1. SiC (space group P6_3mc), 4H, compression ∥ [10-10], uniaxial stress condition: r2SCAN meta-GGA σ_true (compression positive) at compressive strain ε = 19% 77.1 GPa, σ_true (compression positive) at compressive strain ε = 20% 72.7 GPa
2. MoSi2 (molybdenum silicide) (space group I4/mmm), C11b structure, uniaxial compression along [110], all other stress components relaxed: RPBE (remark: past the first instability in r2SCAN) σ_true (compression positive) at compressive strain ε = 16% 82.7 GPa, σ_true (compression positive) at compressive strain ε = 17.2% 83.8 GPa, σ_true (compression positive) at compressive strain ε = 17.6% 83.7 GPa, σ_true (compression positive) at compressive strain ε = 18% 83.2 GPa, σ_true (compression positive) at compressive strain ε = 18.5% 81.8 GPa, σ_true (compression positive) at compressive strain ε = 19% 80.0 GPa
3. GaN (gallium nitride) (space group P6_3mc), wurtzite phase, under uniaxial compressive stress in the [2-1-10] direction: r2SCAN meta-GGA σ_true (compression positive) at compressive strain ε = 12% 46.8 GPa, σ_true (compression positive) at compressive strain ε = 14% 57.7 GPa
4. InP (indium phosphide) (space group F-43m), compressed along the [110] axis, cell otherwise free to relax: r2SCAN meta-GGA σ_true (compression positive) at compressive strain ε = 0.8% 0.76 GPa, σ_true (compression positive) at compressive strain ε = 2% 1.91 GPa, σ_true (compression positive) at compressive strain ε = 4% 3.96 GPa, σ_true (compression positive) at compressive strain ε = 6% 6.17 GPa, σ_true (compression positive) at compressive strain ε = 8% 8.58 GPa, σ_true (compression positive) at compressive strain ε = 10% 11.2 GPa